{"compound": "monoclinic CuGe2P3", "space_group": "Cc", "method": "r²SCAN", "mean atomic volume [Å³/atom]": 19.1}
{"compound": "orthorhombic Sc4Ga2O9", "space_group": "Cmc2_1", "method": "HSE", "calculated lowest direct bandgap [eV]": 5.38, "mass density [g/cm³]": 4.56, "decomposition energy (negative if stable) [meV per atom]": 41}
{"compound": "monoclinic Cs2RbKHf2Mo2N8", "space_group": "P2_1", "method": "HSE", "mean atomic volume [Å³/atom]": 20.5}
{"compound": "2H-CuFeO2", "space_group": "P6_3/mmc", "method": "r2SCAN+U with independent particles and r2SCAN+U's gap, at long wavelengths", "static birefringence Δn (IPA)": 0.131, "independent-particle refractive index in the long-wavelength limit": 2.83}
{"compound": "tetragonal Nb4MoGaAl2", "space_group": "I4/mcm", "method": "r²SCAN", "mean atomic volume [Å³/atom]": 16.7}
{"compound": "cubic Os4AlSi3", "space_group": "Im-3m", "method": "GGA-PBEsol", "mean atomic volume [Å³/atom]": 12.8}
{"compound": "Mg5Ag2Sb4", "space_group": "I-42m", "method": "r²SCAN", "E_form [eV per atom]": -0.36}
{"compound": "BiGeTe3", "space_group": "R-3", "system": "temperature: 600, bands: hse06, carriers: holes, doping: 19", "method": "phonons at Γ and the response to a field (r2SCAN+rVV10)", "AMSET input static dielectric constant ε0": 27.8, "effective polar phonon energy [meV]": 15}